{"formula": "chromium sulfide (Cr3S8)", "sg": "R-3", "xc": "r2SCAN", "net magnetic moment μ [Bohr magnetons per atom]": 0.73}
{"formula": "InMn2AsTe", "sg": "I4mm", "xc": "HSE06", "calculated band gap Eg [eV]": 0.96}
{"formula": "Pd3Li2As2O12", "sg": "P2/m", "xc": "r2SCAN", "formation enthalpy [eV/atom]": -1.07}
{"formula": "calcium molybdenum oxide (CaMoO3)", "sg": "P-1", "case": "element: Li", "xc": "derived from the filling of voids (a learned potential's choice of filling)", "interstitial lithium storage capacity [mAh/g]": 71}
{"formula": "lithium europium antimonide (Li3EuSb2)", "sg": "P-3m1", "xc": "r2SCAN+rVV10", "ρ [g/cm^3]": 5.15, "ΔE vs. competing phases [meV atom⁻¹]": 24, "E_coh [eV/atom]": 3.04, "Fermi-level density of states [per eV per atom]": 0.63}
{"formula": "gallium vanadium oxide (GaVO3)", "sg": "R-3", "xc": "r2SCAN+rVV10", "ρ [g/cm^3]": 5.71, "ΔE vs. competing phases [meV atom⁻¹]": 30, "E_coh [eV/atom]": 5.70}
{"formula": "gadolinium indium carbide (Gd3InC)", "sg": "Pm-3m", "xc": "r2SCAN", "rigidity modulus [GPa]": 59.6, "elastic modulus [GPa]": 142}
{"formula": "LuTaW2B8", "sg": "P6/mmm", "xc": "r2SCAN", "formation enthalpy [eV/atom]": -0.46}
{"formula": "rubidium radium bromide (Rb2RaBr4)", "sg": "I-42d", "xc": "r2SCAN+rVV10", "net magnetic moment μ [Bohr magnetons per atom]": 0.00}
{"formula": "KRu2Ge2", "sg": "I4/mmm", "xc": "r2SCAN", "average volume per atom [Å³/atom]": 20.2}
{"formula": "RbCuCl2F", "sg": "I4/mcm", "xc": "r2SCAN", "largest atom-resolved magnetic moment [μB]": 0.61, "saturation magnetic polarisation Js [T]": 0.00, "energy of the lowest non-ferromagnetic order relative to the ferromagnetic state [meV per magnetic atom]": -115}
{"formula": "magnesium niobium nitride (Mg2NbN3)", "sg": "Cc", "xc": "r2SCAN", "calculated band gap Eg [eV]": 1.87}